- BaTiS3 (Pnma): r2SCAN+rVV10 heat of formation -1.9 eV/atom
- NaMnTe2 (R-3m): r2SCAN heat of formation -0.7 eV/atom
- SrCaScO3Cl (P4/nmm): r2SCAN+rVV10 heat of formation -3.4 eV/atom
- MgNb3O6 (P6322): r2SCAN heat of formation -2.7 eV/atom
- TiInC (Pmmn): r2SCAN heat of formation -0.6 eV/atom
- Ga3Ge2 (P222_1): r2SCAN heat of formation 0.0 eV/atom
- B2N2Se (P2): r2SCAN heat of formation -1.1 eV/atom
- K3OsNb2O9 (P-3m1): r2SCAN heat of formation -2.3 eV/atom
- Fe2Pd3CuAl6 (P4/mmm): r2SCAN heat of formation -0.6 eV/atom
- InTiF4 (Pna2_1): r2SCAN+U heat of formation -3.1 eV/atom
- ScCoAsTe (P3m1): r2SCAN heat of formation -0.8 eV/atom
- Ba2ZnZrS5 (Pca2_1), NSP calculation: r2SCAN heat of formation -1.9 eV/atom